Simulation summary

wurtzite AlN, vacancy–S complex (V(Al)–S(N)), charge 0, spin 1, about Cs symmetry, nucleus: Al with 3 N at 1.86 to 1.87 Å and 1 S at 2.25 Å, 3.83 Å from the atom with the most spin, mean of 2 alike / hybrid DFT (HSE06) / ²⁷Al quadrupolar coupling constant: 9.20 MHz / EFG asymmetry (Vxx − Vyy)/Vzz: 0.14 / N↑ − N↓ in the atom's Voronoi cell: 0.010 electrons / p-orbital spin population in the atom's PAW sphere: 0.003 electrons / d-orbital spin population in the atom's PAW sphere: 0.002 electrons
corundum (Al2O3), vacancy–Ga complex (V(Al)–Ga(Al)), charge -2, spin 1/2, about C1 symmetry, nucleus: Al with 6 O at 1.86 to 1.94 Å, 1.89 Å from the atom with the most spin / r2SCAN on HSE06 geometries / ²⁷Al quadrupolar coupling constant: -3.10 MHz / N↑ − N↓ in the atom's Voronoi cell: -0.005 electrons